DFT results

With HSE06, we obtain for NbSrKO4 in No. 2 a calculated energy gap of 5.88 eV.
Calculations on SnRb2TeO6 in No. 163 with HSE06 yield a calculated energy gap of 4.30 eV.
With r2SCAN, we obtain for ordered In0.5Al1.5O3 in No. 8 a calculated energy gap of 4.02 eV.
Calculations on Al2HgTe4 in No. 82 with HSE06 yield a calculated energy gap of 1.85 eV.